Simulation summary

formula, system, theory, remark, lower limit of log10 of the uptake rate on Cu(111) over that on HfO2 (150 °C), lower limit of log10 of the uptake rate on Cu(111) over that on HfO2 (250 °C), lower limit of log10 of the uptake rate on Cu(111) over that on HfO2 (350 °C), upper limit of log10 of the uptake rate on Cu(111) over that on HfO2 (150 °C), upper limit of log10 of the uptake rate on Cu(111) over that on HfO2 (250 °C), upper limit of log10 of the uptake rate on Cu(111) over that on HfO2 (350 °C)
bare Cu(111) versus amorphous HfO2 with 6.7 OH per nm², "initial uptake of trichloro(cyclopentadienyl)hafnium after the inhibitor bis(dimethylamino)dimethylsilane (100 Pa; a layer with a one-molecule gap in each cell wherever it stays), precursor at 10 Pa", transition-state theory on optB88-vdW//r²SCAN+rVV10 (no better than guessing on published processes), "r2SCAN+rVV10 missed its lab check on sticking probabilities; first steps on ideal surfaces, not a film's selectivity; one patch of a glass that a learned potential made; the limits are for a further step that takes 1 s or no time; this approach missed its lab check on selectivity; uptake on HfO2 may be too high", -8.9, -10.6, -11.5, 0.0, -0.3, -0.6